HSE06-D3//r2SCAN+rVV10 gives SiMe2Cl2 adsorbed on bare Si(100), with buckled dimers (p(2×2)) (coverage 0.85 per nm², reacted: split into SiC2H6Cl (on Si) and Cl (on Si), 1 Si-Cl bond opened) (remark: the same calculation in r2SCAN+rVV10 missed its lab check; other products may be lower) a reactive adsorption energy from the gas (negative if exothermic) of -2.63 eV. HSE06-D3//r2SCAN+rVV10 gives Hf(NEtMe)4 adsorbed on α-quartz SiO2(0001) with 9.7 geminal silanols per nm² (coverage 0.70 per nm², reacted: HfC12H33N4 (with H from the surface, on O), 1 C-H bond opened and 1 N-H bond formed) (remark: the same calculation in r2SCAN+rVV10 missed its lab check; other products may be lower) a reactive adsorption energy from the gas (negative if exothermic) of -1.90 eV.